Simulation summary

Q: What does r²SCAN give for Hf on La's site next to Y on La's site in hexagonal La2O3 [P-3m1] (charge +1, on the O site with 4 La at 2.37 to 2.45 Å) (remark: such values missed their lab check, which had only other elements)?
A: The initial-state La 3d binding-energy shift from the perfect crystal (one atom 3.1 Å from the defect's centre) is 0.07 eV, the initial-state La 3d binding-energy shift from the perfect crystal (mean over 2 atoms 3.6 Å from the defect's centre) is 0.11 eV, the initial-state La 3d binding-energy shift from the perfect crystal (one atom 3.9 Å from the defect's centre) is 0.28 eV, the initial-state La 3d binding-energy shift from the perfect crystal (one atom 4.0 Å from the defect's centre) is 0.27 eV, the initial-state La 3d binding-energy shift from the perfect crystal (one atom 4.3 Å from the defect's centre) is 0.28 eV and the initial-state La 3d binding-energy shift from the perfect crystal (one atom 4.4 Å from the defect's centre) is 0.29 eV.